Computed values

Ru2IrCo2 (space group R3m) by DFT (r2SCAN) (remark: doubtful) -> bulk modulus B_0 236 GPa
γ-trititanium pentoxide, silicon dopant on a titanium site (Si_Ti) (site 1 of 2), 1 in 12 by hybrid DFT (HSE06) (remark: doubtful: the cell isn't fully relaxed) -> substitutional energy 1.67 eV
rhombohedral RhCo4 (space group R-3m, No. 166), (10-11) facet, 8.8 Å film by DFT (r2SCAN) -> density of states N(E) averaged over approximately E_F ± 0.2 eV 0.895 states/eV per atom, spin polarization near the Fermi level -58.60 %, largest atomic spin magnetic moment 2.171 Bohr magnetons
orthorhombic Ba2MgAsSb (space group Cmc21, No. 36) by BLYP -> orientationally averaged effective hole mass (harmonic average) 0.324 m₀
trigonal YSc4InN6 (space group P3m1, No. 156) by mTASK -> calculated widest band gap in the vicinity of the Fermi level 1.362 eV, calculated energy of the lowest unoccupied state relative to the highest occupied state 1.362 eV
MoPt6Pd (space group P4/mmm) by DFT (r2SCAN) -> lattice parameter along the a axis 3.936 Å, unit-cell parameter c 7.838 Å, mass per unit volume 18.78 g cm⁻³, nearest-neighbor distance averaged over all atoms 2.748 Å, average distance d_avg from Mo to the 12 nearest atoms 2.752 Å
antimony trisulfide (Sb2S3), neutral antimony-on-sulfur antisite defect (Sb_S) (3-fold site) in a sheet, 30-atom cell by DFT (PBEsol) -> thickness t measured between outermost atomic centres 5.496 Å, mean radial shift ⟨Δr⟩ of the defect's first neighbours (negative if inward) -0.026 Å, max. displacement of host atoms 0.142 Å
trigonal La3Pt9AlB2 (space group P-3m1, No. 164) by DFT (PBEsol) -> density of states N(E) averaged over approximately E_F ± 0.4 eV 0.316 states/eV per atom
rhombohedral Ti2TaMo2 (space group R-3m, No. 166), (0001) facet, 13.9 Å film by r2SCAN+SOC -> surface energy σ 2.48 J/m2
CuBSSe (space group Cc), (010) surface, 10.8 Å film by DFT (PBEsol) -> calculated smallest valence-to-conduction band gap at the same k-point 1.232 eV
orthorhombic MgCd2S3 (space group Cmc21, No. 36), (100) facet, 18.4 Å film by WC (remark: doubtful: it includes the strain energy of another functional's geometry) -> surface energy σ 0.48 J/m2
LaYO3 (space group P-6m2), neutral Y vacancy, 45-atom cell by DFT (PBEsol) (remark: doubtful: the moment doesn't fit the electron count, so bands are partly filled on this k-mesh) -> total magnetic moment per cell 2.86 Bohr magnetons, largest atomic spin magnetic moment 0.135 Bohr magnetons